Relaxed structures from a DFT study of interstitial F at the coincidence interface of C54 TiSi2(001) with N-terminated wurtzite AlN(000-1)

They can include metastable forms and reference structures, such as a clean host or a free molecule. Learned potentials proposed many of the starting structures, and made any amorphous part.

A periodic cell (Al36FN36Si54Ti27), relaxed in r2SCAN with the first 30 atoms held:
154
Lattice="9.5153 0 0 4.7153 8.2648 0 1.3035 1.5472 25.1302" pbc="T T T"
N 5.257 5.02 20.749
N 11.582 5.033 20.733
N 3.676 2.253 20.753
N 8.428 5.037 20.828
N 9.986 7.765 20.846
N 6.824 7.767 20.883
N 6.841 2.275 20.965
N 10.032 2.282 20.958
N 13.161 7.754 20.977
Al 5.184 3.232 21.401
Al 11.701 3.245 21.384
Al 13.188 5.826 21.388
Al 6.824 5.908 21.403
Al 10.04 5.924 21.361
Al 8.422 8.72 21.412
Al 8.44 3.239 21.493
Al 11.546 8.679 21.51
Al 14.779 8.69 21.547
Si 3.765 4.089 23.588
Si 6.241 5.48 23.874
Si 10.752 5.456 23.879
Si 8.463 9.466 23.87
Ti 6.246 2.646 23.952
Ti 10.914 2.659 24.007
Si 8.569 3.918 23.984
Ti 8.534 6.824 24.014
Ti 13.298 6.858 23.999
Si 6.066 8.249 24.015
Si 11.073 8.272 23.987
Si 13.356 9.537 24.123
Ti 10.837 3.195 0.836
Si 1.391 0.465 0.948
Si 3.639 1.807 0.885
Ti 6.072 3.206 0.944
Si 3.731 4.595 0.939
Ti 8.421 7.328 0.934
Si 6.095 0.457 0.991
Si 8.442 1.802 0.997
Si 8.491 4.595 0.958
Si 6.01 5.944 0.978
Si 10.788 5.934 0.987
Ti 13.196 7.327 1.086
Si 3.735 0.483 3.063
Si 8.483 0.481 3.141
Si 1.272 1.831 3.058
Si 6.032 1.818 3.092
Ti 3.689 3.191 3.07
Ti 8.435 3.215 3.107
Si 6.091 4.596 3.102
Si 10.856 4.559 3.062
Si 3.641 5.903 3.133
Si 8.392 5.955 3.093
Ti 6.035 7.345 3.101
Ti 10.807 7.327 3.108
Ti 2.505 1.152 5.203
Ti 7.256 1.161 5.224
Si 9.672 2.527 5.22
Si 4.909 2.562 5.211
Si 2.461 3.875 5.206
Si 7.214 3.898 5.233
Ti 4.871 5.281 5.238
Ti 9.626 5.266 5.202
Si 7.269 6.677 5.231
Si 12.026 6.67 5.223
Si 4.822 8.019 5.243
Si 9.565 8.021 5.201
Ti 4.827 1.165 7.32
Si 2.516 2.562 7.35
Ti 12.036 5.281 7.337
Si 9.603 6.666 7.319
Si 11.972 8.03 7.34
Ti 9.642 1.138 7.385
Si 7.252 2.53 7.36
Si 4.805 3.868 7.362
Si 9.623 3.903 7.355
Ti 7.221 5.296 7.384
Si 4.875 6.694 7.384
Si 7.186 8.031 7.359
Si 10.797 5.962 9.358
Si 10.727 8.749 9.355
Si 8.32 1.78 9.462
Si 3.632 2.056 9.503
Ti 10.722 3.107 9.547
Ti 6.125 3.331 9.526
Si 8.524 4.609 9.469
Ti 8.383 7.339 9.524
Si 3.791 4.581 9.577
Si 6.011 6.065 9.558
Ti 13.142 7.348 9.572
Si 6.039 8.593 9.563
Ti 11.801 8.944 11.55
Si 9.626 0.824 11.563
Ti 8.403 3.171 11.584
Si 7.281 5.573 11.554
Ti 9.841 5.591 11.57
Si 8.821 8.882 11.642
Si 12.659 5.794 11.671
Si 5.422 2.631 11.784
Si 11.562 3.646 11.788
F 10.197 7.61 11.991
N 3.671 5.914 13.444
N 6.81 5.91 13.367
N 5.287 8.697 13.364
N 8.425 8.703 13.424
N 5.267 3.145 13.537
N 2.123 3.177 13.546
N 8.451 3.153 13.625
N 11.676 8.673 13.641
N 9.987 5.865 13.698
Al 6.84 7.75 13.921
Al 5.254 4.997 13.984
Al 10.068 7.727 14.031
Al 13.235 7.764 14.03
Al 3.685 2.242 14.075
Al 6.899 2.213 14.1
Al 10.03 2.24 14.055
Al 8.409 4.975 14.066
Al 11.581 5.02 14.109
N 5.262 5.003 15.896
N 13.225 7.749 15.937
N 6.835 7.758 15.856
N 10.007 7.776 15.944
N 3.687 2.239 15.954
N 6.862 2.247 15.991
N 10.045 2.228 15.951
N 8.392 4.995 15.975
N 11.629 5 15.991
Al 9.996 5.931 16.447
Al 2.097 3.158 16.507
Al 5.286 3.166 16.49
Al 8.444 3.16 16.513
Al 3.695 5.934 16.499
Al 6.836 5.937 16.481
Al 5.267 8.671 16.522
Al 8.416 8.659 16.484
Al 11.609 8.673 16.491
N 5.283 3.172 18.381
N 8.45 3.164 18.434
N 11.602 3.165 18.389
N 10.003 5.94 18.354
N 6.84 5.951 18.373
N 13.197 5.951 18.383
N 8.405 8.669 18.377
N 11.605 8.683 18.427
N 14.762 8.687 18.436
Al 3.687 2.248 18.894
Al 5.264 5.016 18.897
Al 8.431 5.021 18.922
Al 11.594 5.022 18.865
Al 10.002 7.761 18.935
Al 6.859 2.256 18.993
Al 10.036 2.258 19.011
Al 6.831 7.766 18.982
Al 13.18 7.762 19.016

A slab (Al36FN36Si54Ti27, net moment 5 μB), relaxed in r2SCAN with the first 30 atoms held:
154
Lattice="9.5153 0 0 4.7153 8.2648 0 0 0 36.82" pbc="T T F"
N 11.582 5.033 13.535
N 3.676 2.253 13.556
N 5.257 5.02 13.551
N 8.428 5.037 13.63
N 9.986 7.765 13.648
N 6.824 7.767 13.685
N 6.841 2.275 13.767
N 10.032 2.282 13.76
N 13.161 7.754 13.779
Al 3.707 0.455 14.214
Al 2.186 3.245 14.186
Al 5.184 3.232 14.203
Al 3.673 5.826 14.19
Al 6.824 5.908 14.205
Al 10.04 5.924 14.163
Al 0.548 0.425 14.349
Al 6.831 0.414 14.312
Al 8.44 3.239 14.296
Si 3.765 4.089 16.39
Si 3.748 1.201 16.672
Si 6.241 5.48 16.676
Si 10.752 5.456 16.682
Si 6.358 0.007 16.789
Ti 6.246 2.646 16.754
Ti 10.914 2.659 16.809
Si 8.569 3.918 16.786
Ti 8.534 6.824 16.816
Ti 13.298 6.858 16.801
Si 6.066 8.249 16.817
Si 8.641 1.272 16.925
N 3.696 0.432 6.529
N 8.441 3.187 6.5
N 3.669 5.942 6.546
N 0.527 0.437 6.556
N 6.87 0.432 6.555
N 2.096 3.186 6.564
N 5.265 3.187 6.576
N 6.842 5.941 6.559
N 10.014 5.939 6.577
Al 3.642 2.225 6.866
Al 6.913 2.297 6.881
Al 10.008 2.322 6.859
Al 8.396 4.972 6.864
Al 11.655 5.005 6.869
Al 5.234 5.071 6.871
Al 13.173 7.72 6.882
Al 6.878 7.774 6.862
Al 9.947 7.809 6.881
N 6.842 2.248 8.829
N 10.021 2.239 8.833
N 3.698 2.281 8.842
N 5.267 4.997 8.842
N 8.436 5.028 8.835
N 11.573 5.024 8.845
N 6.791 7.783 8.83
N 10.029 7.77 8.83
N 13.169 7.815 8.829
Al 3.69 0.428 9.231
Al 3.666 5.951 9.218
Al 0.517 0.437 9.348
Al 6.874 0.435 9.345
Al 2.085 3.178 9.252
Al 5.275 3.177 9.317
Al 8.442 3.177 9.264
Al 6.841 5.947 9.271
Al 10.006 5.944 9.311
N 3.693 0.416 11.196
N 2.083 3.177 11.205
N 5.286 3.175 11.235
N 3.671 5.964 11.188
N 6.847 5.952 11.212
N 10.001 5.952 11.223
N 0.515 0.435 11.294
N 6.878 0.437 11.29
N 8.438 3.177 11.253
Al 11.6 5.026 11.628
Al 3.679 2.254 11.653
Al 5.259 5.029 11.65
Al 8.423 5.027 11.694
Al 6.833 7.773 11.733
Al 9.986 7.777 11.714
Al 6.856 2.273 11.765
Al 10.032 2.275 11.756
Al 13.174 7.762 11.775
Si 4.941 3.349 18.82
Ti 12.134 4.735 18.786
Ti 5.009 0.6 18.875
Si 2.697 2 18.877
Si 7.397 1.99 18.922
Si 9.74 3.339 18.928
Ti 7.374 4.739 18.889
Si 5.033 6.123 18.873
Si 9.794 6.128 18.891
Si 7.31 7.481 18.906
Si 12.083 7.472 18.922
Ti 9.779 0.596 19.023
Ti 2.633 0.611 21.033
Ti 7.403 0.595 21.049
Si 5.048 2.016 21.01
Si 7.344 3.346 21.038
Si 2.584 3.354 21.003
Ti 5.001 4.722 21.02
Ti 9.75 4.746 21.044
Si 7.402 6.132 21.04
Si 12.17 6.096 21.015
Si 9.711 7.482 21.032
Si 9.788 2.014 21.073
Si 4.953 7.435 21.073
Si 1.423 1.296 23.158
Si 6.16 1.28 23.151
Ti 3.826 2.683 23.157
Ti 8.568 2.69 23.169
Si 6.228 4.071 23.169
Si 10.994 4.052 23.164
Si 3.766 5.387 23.171
Si 8.522 5.421 23.169
Ti 6.172 6.789 23.179
Ti 10.935 6.779 23.161
Si 8.576 8.186 23.154
Si 13.339 8.184 23.162
Si 6.175 8.235 25.248
Si 3.806 1.263 25.261
Si 8.541 1.271 25.266
Ti 6.186 2.673 25.299
Ti 10.932 2.669 25.313
Si 8.58 4.102 25.308
Si 6.138 5.386 25.33
Si 10.939 5.364 25.341
Ti 8.582 6.81 25.312
Ti 13.325 6.79 25.295
Si 10.973 8.193 25.273
Si 3.853 4.067 25.375
Ti 4.988 0.516 27.431
Ti 9.814 0.696 27.417
Si 2.711 1.909 27.406
Si 7.382 1.913 27.373
Si 12.119 7.481 27.405
Si 7.286 7.619 27.386
Si 4.924 3.087 27.502
Si 9.613 3.37 27.455
Ti 7.375 4.803 27.542
Si 9.869 6.091 27.5
Si 5.136 6.397 27.45
Ti 12.129 4.645 27.603
Si 4.957 4.791 29.144
Si 10.985 2.657 29.304
Si 8.422 6.929 29.276
Si 13.486 7.629 29.409
Si 6.091 1.641 29.463
Ti 8.577 2.025 29.579
Ti 9.547 4.738 29.666
Ti 10.954 7.244 29.662
Si 6.96 3.962 30.062
F 10.795 5.716 30.897

A slab (Al36N36Si54Ti27, net moment 6 μB), relaxed in r2SCAN with the first 30 atoms held:
153
Lattice="9.5153 0 0 4.7153 8.2648 0 0 0 36.82" pbc="T T F"
N 11.582 5.033 13.535
N 3.676 2.253 13.556
N 5.257 5.02 13.551
N 8.428 5.037 13.63
N 9.986 7.765 13.648
N 6.824 7.767 13.685
N 6.841 2.275 13.767
N 10.032 2.282 13.76
N 13.161 7.754 13.779
Al 3.707 0.455 14.214
Al 2.186 3.245 14.186
Al 5.184 3.232 14.203
Al 3.673 5.826 14.19
Al 6.824 5.908 14.205
Al 10.04 5.924 14.163
Al 0.548 0.425 14.349
Al 6.831 0.414 14.312
Al 8.44 3.239 14.296
Si 3.765 4.089 16.39
Si 3.748 1.201 16.672
Si 6.241 5.48 16.676
Si 10.752 5.456 16.682
Si 6.358 0.007 16.789
Ti 6.246 2.646 16.754
Ti 10.914 2.659 16.809
Si 8.569 3.918 16.786
Ti 8.534 6.824 16.816
Ti 13.298 6.858 16.801
Si 6.066 8.249 16.817
Si 8.641 1.272 16.925
N 3.696 0.433 6.53
N 8.441 3.187 6.5
N 3.669 5.942 6.547
N 0.526 0.437 6.556
N 6.869 0.432 6.554
N 2.096 3.186 6.564
N 5.266 3.187 6.576
N 6.841 5.941 6.559
N 10.014 5.939 6.578
Al 3.642 2.225 6.865
Al 6.913 2.297 6.881
Al 10.009 2.322 6.859
Al 8.397 4.971 6.865
Al 11.655 5.004 6.869
Al 5.233 5.07 6.871
Al 13.173 7.72 6.882
Al 6.877 7.775 6.862
Al 9.947 7.809 6.881
N 6.842 2.247 8.829
N 10.021 2.239 8.834
N 3.698 2.28 8.842
N 5.268 4.997 8.842
N 8.435 5.028 8.835
N 11.573 5.025 8.846
N 6.791 7.782 8.83
N 10.029 7.77 8.83
N 13.168 7.815 8.829
Al 3.69 0.428 9.23
Al 3.665 5.951 9.218
Al 0.517 0.438 9.348
Al 6.874 0.435 9.345
Al 2.085 3.178 9.25
Al 5.275 3.176 9.316
Al 8.442 3.177 9.264
Al 6.841 5.947 9.274
Al 10.006 5.944 9.311
N 3.693 0.416 11.195
N 2.082 3.177 11.205
N 5.286 3.175 11.234
N 3.671 5.964 11.188
N 6.847 5.952 11.213
N 10.001 5.953 11.223
N 0.515 0.434 11.293
N 6.877 0.437 11.29
N 8.438 3.177 11.253
Al 11.599 5.026 11.628
Al 3.679 2.254 11.652
Al 5.258 5.029 11.65
Al 8.423 5.027 11.694
Al 6.833 7.773 11.734
Al 9.986 7.777 11.714
Al 6.856 2.273 11.764
Al 10.032 2.274 11.755
Al 13.174 7.762 11.775
Si 4.94 3.348 18.821
Ti 12.134 4.733 18.786
Ti 5.008 0.599 18.875
Si 2.697 2 18.878
Si 7.397 1.989 18.922
Si 9.739 3.338 18.929
Ti 7.374 4.739 18.889
Si 5.032 6.123 18.872
Si 9.793 6.127 18.891
Si 7.31 7.481 18.907
Si 12.083 7.471 18.921
Ti 9.779 0.596 19.023
Ti 2.633 0.609 21.034
Ti 7.402 0.594 21.048
Si 5.046 2.016 21.012
Si 7.344 3.345 21.037
Si 2.584 3.352 21.006
Ti 5.001 4.721 21.018
Ti 9.75 4.745 21.045
Si 7.402 6.131 21.04
Si 12.171 6.094 21.014
Si 9.71 7.482 21.033
Si 9.789 2.012 21.074
Si 4.954 7.434 21.072
Si 6.161 1.279 23.15
Si 1.424 1.293 23.161
Ti 3.825 2.684 23.164
Ti 8.569 2.689 23.168
Si 6.227 4.071 23.167
Si 10.994 4.054 23.168
Si 3.765 5.383 23.169
Si 8.521 5.42 23.172
Ti 6.172 6.789 23.18
Ti 10.935 6.777 23.157
Si 8.576 8.186 23.156
Si 13.336 8.182 23.158
Si 3.804 1.264 25.27
Si 8.544 1.27 25.263
Ti 6.181 2.673 25.296
Ti 10.932 2.666 25.312
Si 8.581 4.098 25.308
Si 6.142 5.38 25.328
Si 10.94 5.368 25.348
Ti 8.576 6.81 25.317
Ti 13.329 6.789 25.287
Si 6.181 8.228 25.257
Si 10.965 8.189 25.265
Si 3.845 4.074 25.388
Ti 4.987 0.516 27.431
Ti 9.811 0.687 27.418
Si 2.695 1.914 27.428
Si 7.377 1.915 27.365
Si 9.633 3.349 27.444
Si 5.149 6.397 27.437
Si 12.132 7.483 27.379
Si 7.295 7.621 27.414
Si 4.921 3.09 27.504
Ti 7.382 4.811 27.547
Si 9.859 6.101 27.491
Ti 12.116 4.667 27.649
Si 4.96 4.801 29.143
Si 10.99 2.686 29.335
Si 8.463 6.916 29.316
Si 13.49 7.564 29.411
Si 6.07 1.66 29.467
Ti 8.566 1.995 29.565
Ti 9.498 4.692 29.595
Ti 10.953 7.321 29.581
Si 6.958 3.953 30.056

A slab (Al36FN36Si54Ti27, net moment 5.8 μB), relaxed in r2SCAN with the first 30 atoms held:
154
Lattice="9.5153 0 0 4.7153 8.2648 0 0 0 36.82" pbc="T T F"
N 11.582 5.033 13.535
N 3.676 2.253 13.556
N 5.257 5.02 13.551
N 8.428 5.037 13.63
N 9.986 7.765 13.648
N 6.824 7.767 13.685
N 6.841 2.275 13.767
N 10.032 2.282 13.76
N 13.161 7.754 13.779
Al 3.707 0.455 14.214
Al 2.186 3.245 14.186
Al 5.184 3.232 14.203
Al 3.673 5.826 14.19
Al 6.824 5.908 14.205
Al 10.04 5.924 14.163
Al 0.548 0.425 14.349
Al 6.831 0.414 14.312
Al 8.44 3.239 14.296
Si 3.765 4.089 16.39
Si 3.748 1.201 16.672
Si 6.241 5.48 16.676
Si 10.752 5.456 16.682
Si 6.358 0.007 16.789
Ti 6.246 2.646 16.754
Ti 10.914 2.659 16.809
Si 8.569 3.918 16.786
Ti 8.534 6.824 16.816
Ti 13.298 6.858 16.801
Si 6.066 8.249 16.817
Si 8.641 1.272 16.925
N 3.696 0.432 6.529
N 8.441 3.187 6.5
N 3.669 5.942 6.546
N 0.526 0.437 6.556
N 6.869 0.432 6.555
N 2.096 3.186 6.564
N 5.265 3.187 6.576
N 6.841 5.942 6.559
N 10.013 5.939 6.577
Al 3.643 2.225 6.866
Al 6.912 2.297 6.88
Al 10.008 2.321 6.859
Al 8.395 4.972 6.864
Al 11.655 5.005 6.869
Al 5.234 5.071 6.87
Al 13.173 7.72 6.882
Al 6.878 7.773 6.861
Al 9.947 7.809 6.881
N 6.842 2.248 8.829
N 10.021 2.239 8.833
N 3.698 2.281 8.841
N 5.267 4.997 8.842
N 8.436 5.028 8.835
N 11.573 5.024 8.845
N 6.791 7.783 8.83
N 10.029 7.77 8.83
N 13.169 7.815 8.829
Al 3.69 0.428 9.231
Al 3.666 5.951 9.218
Al 0.517 0.438 9.348
Al 6.874 0.435 9.345
Al 2.085 3.178 9.253
Al 5.275 3.177 9.317
Al 8.442 3.177 9.264
Al 6.841 5.947 9.27
Al 10.006 5.944 9.311
N 3.693 0.417 11.196
N 2.082 3.177 11.206
N 5.286 3.175 11.235
N 3.671 5.964 11.188
N 6.847 5.952 11.211
N 10.001 5.953 11.223
N 0.515 0.435 11.294
N 6.878 0.437 11.29
N 8.438 3.177 11.253
Al 5.259 5.029 11.65
Al 11.599 5.026 11.629
Al 3.679 2.254 11.653
Al 8.423 5.027 11.694
Al 6.833 7.773 11.733
Al 9.986 7.777 11.714
Al 6.856 2.273 11.764
Al 10.032 2.275 11.756
Al 13.174 7.762 11.775
Si 4.941 3.348 18.82
Ti 12.134 4.733 18.784
Ti 5.009 0.601 18.874
Si 2.697 1.999 18.876
Si 7.398 1.992 18.927
Si 9.736 3.335 18.929
Ti 7.375 4.737 18.89
Si 5.035 6.121 18.872
Si 9.792 6.127 18.889
Si 7.312 7.479 18.908
Si 12.086 7.474 18.919
Ti 9.779 0.597 19.026
Ti 2.629 0.61 21.034
Si 5.048 2.016 21.004
Si 7.34 3.345 21.046
Si 2.582 3.356 21
Ti 5.004 4.721 21.02
Ti 9.747 4.746 21.042
Si 7.403 6.129 21.041
Si 12.167 6.092 21.006
Si 9.71 7.482 21.025
Ti 7.405 0.592 21.052
Si 9.793 2.016 21.083
Si 4.958 7.435 21.075
Ti 3.822 2.675 23.143
Ti 10.939 6.79 23.143
Si 8.576 8.172 23.147
Si 1.421 1.272 23.178
Si 6.163 1.281 23.151
Ti 8.57 2.686 23.181
Si 6.225 4.095 23.19
Si 10.985 4.056 23.159
Si 3.776 5.417 23.158
Si 8.52 5.417 23.173
Ti 6.18 6.792 23.182
Si 13.346 8.174 23.171
Si 3.829 1.244 25.24
Si 8.593 1.264 25.27
Ti 6.189 2.666 25.296
Ti 10.969 2.666 25.317
Si 3.837 4.093 25.277
Si 8.55 4.087 25.327
Si 10.897 5.402 25.293
Ti 8.558 6.805 25.325
Ti 13.309 6.795 25.338
Si 6.199 8.184 25.308
Si 10.975 8.191 25.258
Si 6.123 5.41 25.386
Si 7.472 1.928 27.338
Ti 5.059 0.633 27.397
Si 2.781 1.849 27.384
Si 4.928 3.426 27.431
Si 9.667 3.358 27.438
Ti 12.069 4.59 27.444
Ti 9.82 0.631 27.458
Si 9.822 6.18 27.464
Si 7.296 7.517 27.479
Si 12.117 7.543 27.511
Ti 7.386 4.715 27.602
Si 4.854 6.138 27.637
Si 1.54 2.525 29.236
Si 6.195 2.731 29.292
Si 8.295 6.589 29.425
Ti 8.62 2.196 29.579
Ti 10.033 4.772 29.562
Si 12.419 5.795 29.639
Si 13.425 7.866 29.595
Ti 10.723 7.738 29.826
Si 7.532 4.458 30.292
F 5.616 0.189 31.414

A slab (Al36FN36Si54Ti27, net moment 5 μB), relaxed in r2SCAN with the first 30 atoms held:
154
Lattice="9.5153 0 0 4.7153 8.2648 0 0 0 36.82" pbc="T T F"
N 11.582 5.033 13.535
N 3.676 2.253 13.556
N 5.257 5.02 13.551
N 8.428 5.037 13.63
N 9.986 7.765 13.648
N 6.824 7.767 13.685
N 6.841 2.275 13.767
N 10.032 2.282 13.76
N 13.161 7.754 13.779
Al 3.707 0.455 14.214
Al 2.186 3.245 14.186
Al 5.184 3.232 14.203
Al 3.673 5.826 14.19
Al 6.824 5.908 14.205
Al 10.04 5.924 14.163
Al 0.548 0.425 14.349
Al 6.831 0.414 14.312
Al 8.44 3.239 14.296
Si 3.765 4.089 16.39
Si 3.748 1.201 16.672
Si 6.241 5.48 16.676
Si 10.752 5.456 16.682
Si 6.358 0.007 16.789
Ti 6.246 2.646 16.754
Ti 10.914 2.659 16.809
Si 8.569 3.918 16.786
Ti 8.534 6.824 16.816
Ti 13.298 6.858 16.801
Si 6.066 8.249 16.817
Si 8.641 1.272 16.925
N 3.696 0.432 6.53
N 8.441 3.187 6.501
N 3.669 5.942 6.547
N 0.527 0.437 6.556
N 6.87 0.432 6.555
N 2.096 3.186 6.565
N 5.265 3.187 6.576
N 6.842 5.942 6.559
N 10.013 5.938 6.577
Al 3.643 2.225 6.867
Al 6.912 2.297 6.881
Al 10.008 2.321 6.86
Al 8.394 4.973 6.863
Al 11.654 5.006 6.87
Al 5.236 5.071 6.87
Al 13.173 7.721 6.883
Al 6.877 7.772 6.861
Al 9.948 7.809 6.882
N 6.842 2.248 8.829
N 10.021 2.239 8.833
N 3.697 2.281 8.842
N 5.267 4.997 8.842
N 8.436 5.027 8.835
N 11.573 5.024 8.845
N 6.791 7.784 8.831
N 10.029 7.77 8.831
N 13.168 7.815 8.829
Al 3.69 0.428 9.231
Al 3.666 5.951 9.218
Al 0.517 0.438 9.348
Al 6.874 0.435 9.345
Al 2.085 3.178 9.254
Al 5.274 3.177 9.317
Al 8.442 3.177 9.264
Al 6.841 5.947 9.269
Al 10.006 5.944 9.311
N 3.693 0.417 11.196
N 2.082 3.177 11.206
N 5.286 3.175 11.235
N 3.671 5.964 11.188
N 6.847 5.952 11.211
N 10.001 5.953 11.223
N 0.515 0.435 11.294
N 6.877 0.437 11.29
N 8.438 3.177 11.253
Al 5.259 5.029 11.65
Al 11.599 5.026 11.629
Al 3.679 2.254 11.653
Al 8.423 5.027 11.694
Al 6.833 7.773 11.733
Al 9.986 7.777 11.714
Al 6.856 2.273 11.765
Al 10.032 2.274 11.757
Al 13.174 7.762 11.775
Si 4.939 3.348 18.816
Ti 12.135 4.734 18.783
Ti 5.008 0.598 18.873
Si 2.696 1.998 18.875
Si 7.397 1.988 18.926
Si 9.738 3.337 18.929
Ti 7.373 4.737 18.891
Si 5.035 6.127 18.871
Si 9.793 6.127 18.889
Si 7.31 7.48 18.908
Si 12.085 7.475 18.92
Ti 9.78 0.599 19.028
Ti 2.63 0.612 21.035
Si 5.044 2.016 20.999
Si 7.354 3.34 21.046
Si 2.583 3.358 20.994
Ti 5.004 4.72 21.009
Ti 9.747 4.747 21.043
Si 7.405 6.129 21.041
Si 12.167 6.096 21.005
Si 9.705 7.48 21.027
Ti 7.404 0.592 21.055
Si 9.789 2.02 21.088
Si 4.951 7.432 21.074
Si 6.159 1.299 23.145
Ti 3.813 2.672 23.139
Si 3.784 5.401 23.142
Ti 10.937 6.795 23.146
Si 8.576 8.2 23.149
Si 1.415 1.283 23.178
Ti 8.569 2.672 23.202
Si 10.983 4.042 23.153
Si 6.217 4.052 23.16
Si 8.52 5.406 23.171
Ti 6.184 6.798 23.177
Si 13.349 8.192 23.176
Si 10.929 8.22 25.241
Si 3.792 1.268 25.274
Si 8.583 1.257 25.348
Ti 6.202 2.66 25.324
Ti 10.965 2.676 25.33
Si 3.844 4.075 25.285
Si 8.588 4.078 25.34
Si 6.198 5.371 25.288
Si 10.923 5.388 25.274
Ti 8.54 6.825 25.292
Ti 13.316 6.776 25.283
Si 6.147 8.218 25.303
Si 12.037 7.487 27.313
Ti 5.019 0.629 27.429
Si 5.128 6.042 27.355
Si 9.769 6.139 27.351
Si 7.258 7.602 27.401
Si 7.445 1.902 27.479
Si 2.743 1.962 27.454
Si 4.944 3.41 27.45
Si 9.714 3.406 27.482
Ti 12.152 4.746 27.483
Ti 9.753 0.618 27.613
Ti 7.388 4.68 27.587
Si 3.897 6.626 29.217
Si 1.64 2.859 29.349
Si 8.168 6.707 29.301
Si 6.18 2.724 29.383
Ti 6.88 0.176 29.543
Ti 10.186 5.217 29.588
Ti 8.68 2.549 29.694
Si 9.36 0.227 30.314
Si 7.631 4.737 30.308
F 10.867 6.857 30.602

A slab (Al36FN36Si54Ti27, net moment 5.2 μB), relaxed in r2SCAN with the first 30 atoms held:
154
Lattice="9.5153 0 0 4.7153 8.2648 0 0 0 36.82" pbc="T T F"
N 11.582 5.033 13.535
N 3.676 2.253 13.556
N 5.257 5.02 13.551
N 8.428 5.037 13.63
N 9.986 7.765 13.648
N 6.824 7.767 13.685
N 6.841 2.275 13.767
N 10.032 2.282 13.76
N 13.161 7.754 13.779
Al 3.707 0.455 14.214
Al 2.186 3.245 14.186
Al 5.184 3.232 14.203
Al 3.673 5.826 14.19
Al 6.824 5.908 14.205
Al 10.04 5.924 14.163
Al 0.548 0.425 14.349
Al 6.831 0.414 14.312
Al 8.44 3.239 14.296
Si 3.765 4.089 16.39
Si 3.748 1.201 16.672
Si 6.241 5.48 16.676
Si 10.752 5.456 16.682
Si 6.358 0.007 16.789
Ti 6.246 2.646 16.754
Ti 10.914 2.659 16.809
Si 8.569 3.918 16.786
Ti 8.534 6.824 16.816
Ti 13.298 6.858 16.801
Si 6.066 8.249 16.817
Si 8.641 1.272 16.925
F 0.493 0.422 4.94
N 0.523 0.436 6.433
N 3.696 0.433 6.54
N 8.441 3.189 6.511
N 6.869 0.434 6.553
N 2.096 3.186 6.566
N 5.265 3.188 6.575
N 3.668 5.941 6.561
N 6.84 5.941 6.56
N 10.013 5.939 6.58
Al 3.644 2.225 6.866
Al 6.911 2.299 6.878
Al 10.007 2.334 6.865
Al 8.393 4.975 6.865
Al 11.653 5.006 6.873
Al 5.236 5.071 6.87
Al 13.162 7.715 6.885
Al 6.887 7.764 6.864
Al 9.948 7.809 6.883
N 6.841 2.247 8.828
N 10.023 2.228 8.821
N 3.697 2.283 8.842
N 5.268 4.996 8.844
N 8.436 5.029 8.838
N 11.571 5.022 8.848
N 6.779 7.789 8.818
N 10.03 7.769 8.832
N 13.177 7.822 8.818
Al 3.686 0.428 9.224
Al 3.667 5.953 9.21
Al 6.878 0.434 9.344
Al 2.082 3.175 9.255
Al 5.274 3.177 9.317
Al 8.444 3.175 9.257
Al 10.006 5.944 9.313
Al 6.84 5.951 9.267
Al 0.517 0.438 9.372
N 3.692 0.416 11.193
N 2.081 3.176 11.206
N 5.286 3.175 11.235
N 3.671 5.965 11.185
N 6.847 5.954 11.21
N 10.001 5.953 11.225
N 0.515 0.435 11.303
N 6.879 0.436 11.289
N 8.439 3.176 11.25
Al 5.258 5.03 11.648
Al 11.6 5.026 11.627
Al 3.678 2.254 11.652
Al 8.422 5.027 11.691
Al 6.835 7.772 11.737
Al 9.986 7.777 11.712
Al 6.857 2.273 11.763
Al 10.031 2.277 11.762
Al 13.172 7.76 11.78
Si 4.942 3.349 18.821
Ti 12.134 4.735 18.781
Ti 5.009 0.601 18.871
Si 2.698 1.999 18.873
Si 7.398 1.991 18.928
Si 9.738 3.336 18.929
Ti 7.375 4.736 18.892
Si 5.035 6.124 18.876
Si 9.793 6.128 18.887
Si 7.312 7.478 18.909
Si 12.084 7.475 18.92
Ti 9.78 0.596 19.029
Ti 2.627 0.614 21.031
Si 5.05 2.014 21.002
Si 2.586 3.357 20.991
Ti 5.007 4.719 21.023
Ti 9.748 4.747 21.039
Si 7.402 6.13 21.042
Si 12.174 6.093 21.005
Si 9.711 7.482 21.018
Ti 7.408 0.592 21.055
Si 9.79 2.019 21.087
Si 7.345 3.343 21.054
Si 4.955 7.435 21.084
Ti 3.825 2.682 23.134
Si 10.986 4.041 23.146
Ti 10.941 6.791 23.134
Si 8.576 8.181 23.129
Si 1.42 1.28 23.177
Si 6.165 1.29 23.153
Ti 8.566 2.679 23.199
Si 6.231 4.088 23.203
Si 3.778 5.411 23.16
Si 8.523 5.407 23.168
Ti 6.185 6.793 23.19
Si 13.348 8.193 23.186
Si 3.815 1.252 25.218
Si 10.936 5.384 25.248
Si 10.976 8.182 25.234
Si 8.564 1.277 25.333
Ti 6.191 2.661 25.327
Ti 10.963 2.672 25.325
Si 3.872 4.087 25.291
Si 8.546 4.098 25.347
Ti 8.549 6.812 25.285
Ti 13.338 6.798 25.324
Si 6.191 8.205 25.312
Si 6.136 5.412 25.402
Ti 5.03 0.592 27.34
Si 9.821 6.104 27.345
Si 2.808 1.891 27.384
Ti 12.119 4.651 27.446
Si 12.122 7.419 27.42
Ti 9.838 0.696 27.479
Si 7.378 1.941 27.475
Si 4.973 3.426 27.495
Si 9.676 3.392 27.456
Si 7.297 7.535 27.456
Si 4.929 6.194 27.646
Ti 7.403 4.756 27.651
Si 1.622 2.654 29.24
Si 8.585 6.853 29.349
Ti 6.525 0.24 29.482
Si 6.249 2.962 29.476
Ti 10.169 4.919 29.538
Ti 8.693 2.341 29.633
Si 12.441 6.121 29.565
Si 13.757 8.012 29.715
Si 7.707 4.697 30.325
